{"formula": "wurtzite BeO", "case": "Zr substitutional on Be", "xc": "r2SCAN", "remark": "the spin is unsure", "local magnetic moment on the Zr atom in charge state +1, within its PAW sphere [Bohr magnetons]": 0.70, "local magnetic moment on the Zr atom in charge state 0, within its PAW sphere [Bohr magnetons]": 1.28, "local magnetic moment on the Zr atom in charge state -1, within its PAW sphere [Bohr magnetons]": 0.62}